According to r²SCAN+rVV10, LiNbO3-type MgSnO3 has a calculated least direct gap of 3.33 eV. According to r²SCAN, Sc8B8N3Cl (space group P3m1, trigonal) (remark: the magnetic order is undecided) has a magnetic moment of 0.0 μB per atom. According to r²SCAN+rVV10, a (001)-oriented surface of ScAsS (space group P4/nmm, tetragonal) has an ionization energy of 5.7 eV. According to r²SCAN+rVV10, the niobium telluride Nb5Te4 (space group I4/m, tetragonal) has a formation energy of -0.5 eV per atom. At the r²SCAN+rVV10 level, the strontium calcium fluoride SrCa2F6 (space group P-6, hexagonal) shows a volume of 13 Å³ per atom. At the r²SCAN level, the zirconium copper arsenide ZrCuAs2 (space group P4/nmm, tetragonal) shows a density of 7.47 g/cm³, an energy above competing phases of 44 meV/atom, a cohesive energy of 4.50 eV/atom and a states at Fermi level of 0.44 per eV per atom. At the HSE06 with spin-orbit coupling level, NaCaSbTe3 (space group Cm, monoclinic) shows an excess of the least direct gap over the band gap by HSE06 with spin-orbit coupling of 0.32 eV and a narrowing of HSE06's band gap by spin-orbit coupling of 0.12 eV. At the r²SCAN level, Cs2MgBr2Cl2 (space group I4/mmm) shows a density of 3.52 g/cm³, an energy above competing phases of 44 meV/atom and a cohesive energy of 3.26 eV/atom. At the r²SCAN+U level, Cs4Fe5Ge7O24 (space group P-1, triclinic) shows a calculated band gap of 0.9 eV. At the r²SCAN level, the calcium europium manganese nitride Ca5EuMn2N6 (space group Pm, monoclinic) shows a formation energy of -1.0 eV per atom. According to HSE, K3Sc3Po2Se4 (space group C2/m, monoclinic) has a calculated band gap of 1.8 eV. According to r²SCAN+rVV10, Ba2CBi (space group Cc) has a formation energy of -0.8 eV per atom. According to r²SCAN+rVV10, the niobium indium antimonide NbIn7Sb8 (space group F-43m, cubic) has a volume of 34 Å³ per atom. According to r²SCAN+rVV10, CuHgBeAlTe4 (space group I-4, tetragonal) has a density of 6.13 g/cm³, an energy above competing phases of 26 meV/atom and a cohesive energy of 3.14 eV/atom. At the r²SCAN level, KPt4Ge12 (space group Im-3) shows a formation energy of -0.2 eV per atom. At the r²SCAN level, Fe3Ni4Al8 intermetallic (space group Pm-3m, cubic) shows a bulk modulus of 143 GPa.